| formula | case | theory | remark | vacuum-referenced energy of the slab's highest occupied state after reaction and desorption of any volatile product [eV] | slab LUMO energy vs. vacuum after reaction, with any gas-phase product removed [eV] | shift in the out-of-plane dipole per cell relative to the pre-step surface (positive toward vacuum, after reaction and loss of any volatile product) [e Å] |
|---|---|---|---|---|---|---|
| α-cristobalite SiO2(101) with 4.9 NH2 per 100 Å² | etch step (*O)3Si(OH) + H2O(g) + H2O(g) → (*O)2Si(OH)2 + *OH + H2O(g) (H2O breaking the Si-O back bond, with a second H2O as the proton's relay), A_cell = 1.63 nm² | r2SCAN+rVV10 | the surface is metastable, as it has a lower form | -5.92 | -0.55 | 0.22 |